{"compound": "Y2AgS", "space_group": "Cmcm", "method": "r2SCAN", "remark": "metallic, and in good metals electrons carry most of the heat", "electronic thermal conductivity κe at 300 K estimated using the Wiedemann-Franz law [W/(m·K)]": 18, "bulk/shear modulus ratio": 2.60, "P-wave velocity VP [km s⁻¹]": 4.67, "sound velocity vT (shear mode) [km s⁻¹]": 2.36, "vm [km s⁻¹]": 2.64, "TD [K]": 276, "minimum lattice thermal conductivity κ_min [W/(m·K)]": 0.64}
{"compound": "Sc3MnCu2", "space_group": "P4/mmm", "method": "r2SCAN", "principal component of the electric field gradient at the manganese site [×10²¹ V/m²]": -1.08, "manganese electric field gradient (EFG) asymmetry parameter": 0.60, "magnitude of e²qQ/h at the Mn site [MHz]": 8.58, "highest ν_NQR(Mn) [MHz]": 2.42, "principal component of the electric field gradient at the copper site [×10²¹ V/m²]": 0.28, "copper electric field gradient (EFG) asymmetry parameter": 0.33}
{"compound": "Sc2RhGa", "space_group": "P4/mmm", "method": "r2SCAN", "absorption cross section per unit volume of a small sphere in water from 400 to 700 nm [μm²/μm³]": 17, "absorption cross section per unit volume of a small sphere in water from 700 to 1350 nm [μm²/μm³]": 5.3}
{"compound": "CaBi2F8", "space_group": "I4/mmm", "method": "r2SCAN", "bulk elastic modulus [GPa]": 67}